Computed values

r²SCAN gives Ir at the Σ3 (111)[1-10] symmetric tilt grain boundary in fcc Cu (substituting for Cu 2.1 Å from the boundary plane, one solute atom per 0.66 nm²) (remark: this method missed its lab check) a segregation energy from a substitutional site in bulk Cu (negative if bound) of 0.04 eV.